DFT results

At the RPBE + a wind-force scattering model level, the hop of a host Si atom into an adjacent Si vacancy in ZrSi (Cmcm, #63) (jump vector (-1, 0, 0) in fractional coordinates, jump length 3.77 Å) (remark: the same calculation in r2SCAN missed its lab check; its sign is often wrong in transition metals) shows an electromigration wind-force coefficient K, Z*_wind × ρ, with j parallel to the jump vector (negative = force in the direction of electron flow) of 66 μΩ cm.
At the HSE06 on r2SCAN geometries level, an In atom (neighbours O at 2.06, 2.15, 2.19, 2.23, 2.25 and 2.34 Å; nearest metal Zn at 3.01 Å; 4.73 Å from the defect) at an O vacancy (charge +1; the missing O was bonded to 2 In and 2 Zn; nearest metals In at 2.0 Å, Zn at 2.0 Å, In at 2.5 Å, Zn at 2.6 Å and Zn at 3.5 Å) in amorphous In-Ga-Zn oxide (In:Ga:Zn = 1:1:2) (remark: not checked against measurements; a learned potential made the glass; this method's Ga and In couplings were 30 to 70% too small in two measured radicals; the isotropic part lacks core polarization; this form is never the stable one in HSE06) shows a Fermi contact term for ¹¹⁵In of 51.0 MHz, a principal hyperfine parameter A_ii of ¹¹⁵In (smallest in magnitude) of 50.4 MHz, an A_mid(¹¹⁵In) (hyperfine principal value of intermediate magnitude) of 50.5 MHz and an A_max(¹¹⁵In) (hyperfine principal value of largest magnitude) of 52.2 MHz.
According to transition-state theory on RPBE with PBEsol's prefactor, a single Ru adatom at a B step (with a triangular microfacet), with Ge in every third site of its edge, of Ru(0001) (remark: the same calculation in r2SCAN+rVV10 missed its lab check on barriers; the adatom is metastable, as it's lower once it enters or rearranges the surface; functionals disagree on its spin; the added element's arrangement is assumed) has a hopping rate per path for step descent at 25 °C of 1600 s⁻¹, a hopping rate per path for step descent at 100 °C of 120000 s⁻¹, a hopping rate per path for step descent at 250 °C of 1.5e+07 s⁻¹ and a hopping rate per path for step descent at 400 °C of 2.2e+08 s⁻¹.
At the DFT-PBEsol level, In_2/α-cristobalite SiO₂(101), F coverage 4.9 per nm² (lowest-energy geometry found, no chemical reaction with the support) (remark: the same calculation in r2SCAN+rVV10 missed its lab check) shows a cluster binding energy per atom vs. separated adatoms on the surface (positive = bound) of 0.65 eV, a detachment energy of one atom to an isolated adatom of 1.30 eV and an E_b/n relative to isolated gas-phase atoms (positive = bound) of 0.82 eV.
According to optB88-vdW//rev-vdW-DF2, the fragmentation of adsorbed CH₃NC(CH₂)NCH₃ into CH₃NCNCH₃ and CH₂ adspecies on Si-terminated CoSi₂(111) (remark: not checked against measurements) has a surface reaction energy ΔE, each adsorbate in its own cell of 0.13 eV.
At the rev-vdW-DF2 on r2SCAN+rVV10 geometries level, one H2O molecule in amorphous SiOₓ with x = 1.5 (modelled as Si44O66) (at one cell's lowest site, centred 2.77 Å from the nearest atom of the undisturbed glass, closest contact H to O 1.92 Å) (remark: not checked against measurements; the glass is a bond-switching model) shows an E_sol (vs. free gas, < 0 if bound) of -0.59 eV.
At the HSE06 on r2SCAN+rVV10 geometries level, antipolar orthorhombic (Pbca) ZrO2 with Al on 9.38% of the cation sites and V on 9.38% of the cation sites (stress-free, one quasi-random Zr26Al3V3O64 cell) (remark: not checked against measurements; the polar phase is strongly distorted) shows an energy relative to the polar orthorhombic Pca2_1 phase of 56.0 meV per formula unit.
At the rev-vdW-DF2 level, cyclopentadiene dehydrogenation (CpH* → (Cp)* + H*) on Si-terminated NbSi₂(101̄2) (remark: the surface itself rearranges) shows a r(C···H) of the scissile bond in the transition structure of 1.43 Å, a modulus of the imaginary harmonic frequency of the transition structure on a rigid slab of 776 cm-1, a net adsorbate charge at the transition state from Bader analysis of -0.74 e and a change in forward activation energy on including zero-point energy of -0.16 eV.
At the HSE06 on r2SCAN+rVV10 geometries level, monoclinic (P21/c) Hf0.5Zr0.5O2 with Ca on 6.25% of the cation sites and Nb on 12.5% of the cation sites (stress-free, one quasi-random Hf13Zr13Nb4Ca2O64 cell) (remark: not checked against measurements) shows a highest occupied level relative to that of the polar Pca2_1 phase, aligned at the anions of -0.15 eV and a conduction band minimum relative to that of the polar Pca21 phase (aligned at the anions) of 0.01 eV.
At the r2SCAN+rVV10//rev-vdW-DF2 level, the reaction N(CH3)2* → CH3NCH2* + H* on Ru/Si-terminated CsCl-type RuSi(110) (remark: the same calculation in rev-vdW-DF2 missed its lab check) shows a reaction barrier measured from the adsorbed reactant of 0.69 eV.
At the r2SCAN on HSE06 geometries level, a complex of substitutional Pt and substitutional As (Pt_Si–As_Si) in Si (charge -1, spin 1, about C3v symmetry, nucleus: Si with 1 Pt at 2.31 Å and 3 Si at 2.33 to 2.36 Å, 2.31 Å from the atom with the most spin, mean of 3 alike) (remark: the ground state is unsure; sensitive to the k-mesh; rough, as it's sensitive to the k-mesh; the isotropic part lacks core polarization) shows a ²⁹Si isotropic hyperfine coupling constant of -52.9 MHz and a silicon-29 dipolar hyperfine coupling constant (A∥ − A_iso)/2 of -9.49 MHz.
At the r2SCAN with HSE06 band edges level, a Zr atom occupying a Mg lattice site (Zr_Mg) in rutile MgF₂ (P4₂/mnm, #136) (remark: less sure for a partly filled d or f shell; an unsure finite-size correction; the host's gap may be too narrow) shows a charge-state transition level (2+/+) referenced to the VBM of 5.26 eV and a charge-state transition level (2+/+) under the CBM of 4.21 eV.